Calculated properties

When ZrSnPtTe6 (space group No. 8) is calculated with r2SCAN, the mean distance from the Zr site to its 6 nearest neighbours is 2.925 Å.
When Ti2ZrMoC4 (space group No. 12) is calculated with r2SCAN, the mean distance from the Zr site to its 6 nearest neighbours is 2.270 Å.
We ran r²SCAN+D3(BJ) on Zr4GeSSe9 (space group No. 8) and found that its mean distance from the Zr site to its 6 nearest neighbours is 2.672 Å.
When MgZnZr2P4O16 (space group C2/m) is calculated with r2SCAN, the mean distance from the Zr site to its 6 nearest neighbours is 2.102 Å.
When TaTiVZrS8 (space group No. 10) is calculated with r²SCAN+D3(BJ), the mean distance from the Zr site to its 6 nearest neighbours is 2.523 Å.
We ran r2SCAN on LiZr3O6 (space group No. 8) and found that its mean distance from the Zr site to its 6 nearest neighbours is 2.140 Å.
When Zr2SnSe6 (space group No. 12) is calculated with r²SCAN+rVV10, the mean distance from the Zr site to its 6 nearest neighbours is 2.701 Å.
We ran r²SCAN+D3(BJ) on TaWZrS6 (space group No. 8) and found that its mean distance from the Zr site to its 6 nearest neighbours is 2.555 Å.
When Zr6P3Se4S2 (space group No. 12) is calculated with r²SCAN+D3(BJ), the mean distance from the Zr site to its 6 nearest neighbours is 2.641 Å.
When UZr2O6 (space group C2/m) is calculated with PBEsol, the mean distance from the Zr site to its 6 nearest neighbours is 2.095 Å.
We ran r²SCAN+D3(BJ) on Nb2ZrSe6 (space group No. 12) and found that its mean distance from the Zr site to its 6 nearest neighbours is 2.665 Å.
We ran HSE06+D3 on TiZr2S5Se (space group No. 8) and found that its mean distance from the Zr site to its 6 nearest neighbours is 2.556 Å.
We ran r²SCAN+rVV10 on Hf3ZrS6Se2 (space group No. 12) and found that its mean distance from the Zr site to its 6 nearest neighbours is 2.567 Å.
When Zr2S2SeTe (space group P21/m) is calculated with PBEsol, the mean distance from the Zr site to its 6 nearest neighbours is 2.666 Å.
When Zr4CoSe8 (space group No. 12) is calculated with r2SCAN, the mean distance from the Zr site to its 6 nearest neighbours is 2.705 Å.
When Zr3PtS6Se2 (space group C2/m) is calculated with r²SCAN+rVV10, the mean distance from the Zr site to its 6 nearest neighbours is 2.604 Å.
When ZrGe2SSe5 (space group No. 8) is calculated with HSE06+D3, the mean distance from the Zr site to its 6 nearest neighbours is 2.681 Å.